Simulation summary

The reaction [CH3S]* + Ru(tmm)(CO)3 → [CH3S]Ru(tmm)(CO)2* + CO (Ru(tmm)(CO)3 = tricarbonyl(trimethylenemethane)ruthenium) at a full inhibitor layer of methanethiol (bound by MeSH → CH3S* + ½ H2; 6.1 per nm²) on bare copper(111) (in-plane cell area 1.48 nm²) was studied in optB88-vdW//r2SCAN+rVV10 (remark: not checked against measurements; an unconfirmed saddle), where its transition-state energy relative to the separated reactants equals 1.30 eV and its ΔE‡ (from the adsorbed state) equals 1.97 eV.
Within HSE06-D3//r2SCAN+rVV10, acetone adsorbed on amorphous SiO2 with 4.1 OH per nm² (coverage 0.69 per nm², reacted: its O on 1 Si, 1 of its C on 1 O, inserted into a surface bond, and in the surface 1 Si-O bond opened) (remark: the same calculation in r2SCAN+rVV10 missed its lab check; one small patch, and a learned potential made the glass; the surface is metastable, as it has a lower form; other products may be lower) is found to have a reactive chemisorption energy, gas-phase reference (negative = exothermic) of -1.29 eV.
Within scalar-relativistic LDA, the He + Zn system (two neutral atoms in free space) (zero of energy at infinitely separated atoms, lowest electronic state obtained) (remark: not checked against measurements) is found to have an interaction energy ΔE_int at 2 Å of 0.451 eV, an interaction energy ΔE_int at 2.2 Å of 0.238 eV, an interaction energy ΔE_int at 2.4 Å of 0.117 eV, an interaction energy ΔE_int at 2.6 Å of 0.050 eV, an interaction energy ΔE_int at 2.8 Å of 0.015 eV and an interaction energy ΔE_int at 3 Å of -0.001 eV.
Within RPBE//rev-vdW-DF2, the reaction CH3N(C)CH2C(CH2)O* + O* → CH3N(C)CH2C(CH)O* + OH* on the Ni(111) surface (remark: not checked against measurements) is found to have a surface reaction energy ΔE, each adsorbate in its own cell of 0.30 eV.